Calculated properties

formula & symmetry & case & theory & result \\
\hline
F$_6$MnNi & R$\bar{3}$ & - & r2SCAN+U & formation energy -2.5 eV atom⁻¹ \\
AlIrMgS$_4$ & Imma & temperature: 300 & r2SCAN & LTC in the direction of easiest heat flow at 300 K from the phonon Boltzmann equation at the r2SCAN level 23.27 W/m-K; directionally averaged lattice thermal conductivity κ$_l$ at 300 K for a monoisotopic composition (Peierls–Boltzmann equation, r2SCAN) 18.37 W/m-K; τ$_{4ph}$⁻¹/τ$_{tot}$⁻¹ for heat-carrying modes (r2SCAN-BTE, T = 300 K) 3.0 %; Λ$_{50}$ at 300 K (phonon BTE, r2SCAN) 145.6 nm; lattice thermal conductivity along the a axis at 300 K from the Boltzmann transport equation with r2SCAN 23.27 W/m-K; BTE-calculated b-direction phonon thermal conductivity κ$_{ph}$ at 300 K in r2SCAN 14.99 W/m-K \\